Simulation summary

r²SCAN gives CuVO3 [Pnma] a formation energy per atom of -1.86 eV/atom.
r²SCAN gives Sr3SiO4S [Pnma] a formation energy per atom of -2.95 eV/atom.